Ag₄Cu(110) surface (P4/mmm), slab thickness = 6.1 Å; PBEsol; γ_surf 1.20 J/m2
Pt5NiGeSi2 (Amm2), (010) surface, 17.3 Å film; HSE06 (remark: doubtful: it includes the strain energy of another functional's geometry); γ_surf 1.69 J/m2
Ba₂LaRh(100) surface (P4/nmm), slab thickness = 12.3 Å; PBEsol; γ_surf 0.63 J/m2
LuO₃V perovskite(001) surface, slab thickness = 7.7 Å; HSE06 (remark: doubtful: it includes the strain energy of another functional's geometry); γ_surf 1.61 J/m2
Co₂GeRuSi₂(110) surface (P4mm), slab thickness = 6.1 Å; PET-OMat-S (machine-learned potential); γ_surf 0.97 J/m2
AlGa₂N₃(110) surface (C222₁), slab thickness = 12.7 Å; MACE-MPA-0+D3(BJ) (machine-learned potential); γ_surf 3.22 J/m2
Pd₃Rh(100) surface (I4/mmm), slab thickness = 5.8 Å; PBEsol; γ_surf 2.09 J/m2
Mo₃Ta₅(110) surface (P4/mmm), slab thickness = 11.4 Å; r2SCAN; γ_surf 2.73 J/m2
W5Mo (C2/m), (110) surface, 6.0 Å film; EAM (force field); γ_surf 2.97 J/m2
AgBiSTe(100) surface (P4/nmm), slab thickness = 7.0 Å; PBEsol; γ_surf 0.34 J/m2
ZnGeN₂ (zinc germanium nitride) (R3m), (112̄0) facet, slab thickness = 4.8 Å; r2SCAN; γ_surf 1.50 J/m2
Cd₃Mg₂Se₂Te₃(010) surface (Imm2), slab thickness = 6.7 Å; r²SCAN+rVV10 (remark: doubtful: it includes the strain energy of another functional's geometry); γ_surf 0.46 J/m2
Ni₃Si (trinickel silicide) (I4/mmm), (100) facet, slab thickness = 5.2 Å; LDA (remark: doubtful: it includes the strain energy of another functional's geometry); γ_surf 2.88 J/m2
Al₃Cu₇(110) surface (C2/m), slab thickness = 10.7 Å; PET-OMat-S (machine-learned potential); γ_surf 1.58 J/m2
NbTa₂W₃(010) surface (Cmmm), slab thickness = 20.4 Å; r²SCAN+D3(BJ) (remark: doubtful: it includes the strain energy of another functional's geometry); γ_surf 3.49 J/m2
BaCdOPo(112̄0) surface (P6₃mc), slab thickness = 6.7 Å; r2SCAN; γ_surf 0.37 J/m2
Co₃Ni(100) surface (I4/mmm), slab thickness = 7.0 Å; PBEsol; γ_surf 2.91 J/m2
Ba₈Ca(110) surface (I4/mmm), slab thickness = 9.0 Å; HISS (remark: doubtful: it includes the strain energy of another functional's geometry); γ_surf 0.29 J/m2
BaCu₂Rh(112̄0) surface (R3m), slab thickness = 8.6 Å; PBEsol; γ_surf 1.07 J/m2
CGaV₂(101̄0) surface (P6₃/mmc), slab thickness = 10.0 Å; r2SCAN; γ_surf 3.09 J/m2
In₃SbTe₂ (IST) (P3̄m1), (101̄0) facet, slab thickness = 7.5 Å; r2SCAN; γ_surf 0.33 J/m2
thenardite-type cadmium orthosilicate(001) surface, slab thickness = 5.9 Å; r²SCAN+D3(BJ)-ATM (remark: doubtful: it includes the strain energy of another functional's geometry); γ_surf 1.07 J/m2
TlSe-type TlInTe2 (I4/mcm), (101) surface, 10.8 Å film; PET-OMat-S (machine-learned potential); γ_surf 0.27 J/m2
AgY₅(101) surface (P4/mmm), slab thickness = 13.6 Å; BLYP (remark: doubtful: it includes the strain energy of another functional's geometry); γ_surf 0.92 J/m2
Nb₅S₄(101) surface (I4/m), slab thickness = 9.3 Å; PBEsol; γ_surf 1.71 J/m2
IrNiSi (F-43m), (110) surface, 3.8 Å film; PBEsol; γ_surf 2.42 J/m2
La₃NiPd₂Sn₃(101̄0) surface (P6̄2m), slab thickness = 13.1 Å; r²SCAN+rVV10; γ_surf 1.31 J/m2
Hf₂N₃Sc(101̄0) surface (P3̄m1), slab thickness = 13.7 Å; r²SCAN+SOC (remark: doubtful: it includes the strain energy of another functional's geometry); γ_surf 3.06 J/m2
PtSc₆Se₂(101̄0) surface (P6̄2m), slab thickness = 19.4 Å; MS-B86bl (remark: doubtful: it includes the strain energy of another functional's geometry); γ_surf 0.67 J/m2
BaTiV2O8 (C2/m), (110) surface, 4.7 Å film; r2SCAN; γ_surf 0.45 J/m2
NiAs-type niobium monosulfide(101̄0) surface, slab thickness = 8.5 Å; r2SCAN; γ_surf 0.99 J/m2
Al₂BGaN₄(100) surface (I4̄), slab thickness = 4.2 Å; HSE06 (remark: doubtful: it includes the strain energy of another functional's geometry); γ_surf 2.05 J/m2